First-principles data

Crystal & Space group & Functional & Remark & Result \\
\hline
ZrNbRuN3 & P6322 & HISS & - & density of states within about 0.4 eV of the Fermi level 0.452 states/eV per atom \\
Sr2Pd2Mn2SiGe3 & C2 & HSE06 & - & density of states within about 0.4 eV of the Fermi level 0.343 states/eV per atom; spin polarisation near the Fermi level 14.85 %; largest spin moment on one atom 4.255 μB \\
TiNi2Al3 & P4/mmm & PBEsol+SOC & - & density of states within about 0.4 eV of the Fermi level 0.573 states/eV per atom \\
CoCuPt8 & Cmmm & mTASK & - & density of states within about 0.4 eV of the Fermi level 0.964 states/eV per atom; spin polarisation near the Fermi level -30.42 %; largest spin moment on one atom 2.525 μB \\
MgSc3Co2 & P4/mmm & r²SCAN & doubtful: two programs disagree under PBEsol & density of states within about 0.4 eV of the Fermi level 0.434 states/eV per atom; largest spin moment on one atom 1.283 μB \\
Ni2BiPTe2 & Pm & LDA & - & density of states within about 0.4 eV of the Fermi level 0.524 states/eV per atom; energy of mixing from NiPTe and NiBiTe in the P3m1 structure 11.56 meV/atom \\
SrAg2 & C2/m & HSE06 & - & density of states within about 0.4 eV of the Fermi level 0.335 states/eV per atom \\
La2YFe3Si6 & C2/m & SG4 & - & density of states within about 0.4 eV of the Fermi level 0.737 states/eV per atom \\
Rh5Co & P4/mmm & optB88-vdW & - & density of states within about 0.4 eV of the Fermi level 1.413 states/eV per atom; largest spin moment on one atom 1.441 μB \\
AgCr4NiS8 & F-43m & r²SCAN & doubtful & density of states within about 0.4 eV of the Fermi level 0.314 states/eV per atom; spin polarisation near the Fermi level 74.55 %; shear modulus (Hill average) 34.63 GPa; Young's modulus (Hill average) 92.11 GPa; elastic constant C11 125.5 GPa; elastic constant C12 72.81 GPa \\
FeRu2Al & R-3m & LDA & - & density of states within about 0.4 eV of the Fermi level 0.811 states/eV per atom; largest spin moment on one atom 2.639 μB \\
ScPdNi4 & F-43m & HSEsol & - & density of states within about 0.4 eV of the Fermi level 0.684 states/eV per atom \\